Calculated properties

## Cs2Mg3Te4 (No. 72)
HSE06 results
theoretical minimum direct band gap: 3.40 eV

## SrGdCuSe3 (No. 62)
HSE06 results
theoretical minimum direct band gap: 1.87 eV
theoretical electronic band gap E_g with SOC included: 1.81 eV

## LuAgS2 (No. 156)
HSE06 results
theoretical minimum direct band gap: 3.13 eV
crystal density: 6.32 g/cc
formation energy with respect to competing phases: -23 meV atom⁻¹

## BaSnF6 (No. 148)
HSE06 results
theoretical minimum direct band gap: 7.85 eV

## CrO2 (No. 61)
HSE06 results
theoretical minimum direct band gap: 0.44 eV

## ZrSn2O6 (P-31m)
HSE06 results
theoretical minimum direct band gap: 5.02 eV
theoretical electronic band gap E_g with SOC included: 5.02 eV

## Tm3Bi13O24 (No. 1)
HSE06 results
remark: 4f levels left out
theoretical minimum direct band gap: 3.57 eV

## Os4GeSi7 (No. 9)
HSE06 results
theoretical minimum direct band gap: 1.24 eV
theoretical electronic band gap E_g with SOC included: 1.07 eV

## Mg3Nb4O12F2 (No. 15)
HSE06 results
theoretical minimum direct band gap: 5.20 eV
theoretical electronic band gap E_g with SOC included: 5.19 eV

## Mo2Te3Se (No. 64)
HSE06 results
theoretical minimum direct band gap: 1.31 eV
theoretical electronic band gap E_g with SOC included: 1.18 eV

## Y4Ga2O9 (C2/m)
HSE06 results
theoretical minimum direct band gap: 4.81 eV
crystal density: 5.73 g/cc
formation energy with respect to competing phases: 93 meV atom⁻¹

## TlGdW2O8 (No. 82)
HSE06 results
theoretical minimum direct band gap: 3.19 eV
theoretical electronic band gap E_g with SOC included: 2.83 eV

## Ba3ZnOs2O9 (No. 164)
HSE06 results
theoretical minimum direct band gap: 2.53 eV
theoretical electronic band gap E_g with SOC included: 2.25 eV

## GaSiAsSe (P-6m2)
HSE06+D3 results
theoretical minimum direct band gap: 2.12 eV
theoretical electronic band gap E_g with SOC included: 1.00 eV
crystal density: 4.63 g/cc
formation energy with respect to competing phases: 34 meV atom⁻¹

## Li3NdAs2 (No. 164)
HSE06 results
remark: 4f levels left out
theoretical minimum direct band gap: 1.37 eV
theoretical electronic band gap E_g with SOC included: 0.46 eV

## Ca2LaTaO6 (R3)
r2SCAN results
theoretical minimum direct band gap: 4.92 eV

## K2SbAsF10 (No. 1)
HSE06 results
theoretical minimum direct band gap: 5.34 eV
theoretical electronic band gap E_g with SOC included: 5.01 eV

## BaLa6O4(PO4)4 (No. 2)
HSE06 results
theoretical minimum direct band gap: 6.66 eV
crystal density: 5.25 g/cc
formation energy with respect to competing phases: 21 meV atom⁻¹

## MgAs2O6 (No. 162)
HSE06 results
theoretical minimum direct band gap: 5.61 eV
theoretical electronic band gap E_g with SOC included: 5.47 eV
crystal density: 5.02 g/cc
formation energy with respect to competing phases: -38 meV atom⁻¹

## Ac2O2Te (I4/mmm)
HSE06 results
theoretical minimum direct band gap: 3.07 eV

## Ag3Al5S9 (No. 4)
HSE06 results
theoretical minimum direct band gap: 3.04 eV

## Ge2SiO6 (No. 136)
HSE06 results
theoretical minimum direct band gap: 4.73 eV

## Gd6WO12 (No. 148)
HSE06 results
theoretical minimum direct band gap: 4.45 eV

## B3 BeSe
HSE06 results
theoretical minimum direct band gap: 5.43 eV
theoretical electronic band gap E_g with SOC included: 3.32 eV
crystal density: 4.28 g/cc
formation energy with respect to competing phases: -939 meV atom⁻¹
experiment: smallest direct gap = 5.5 eV (zincblende, direct gap at zone centre), band gap = 4.2 eV, density = 4.315 g/cm³ (sphalerite)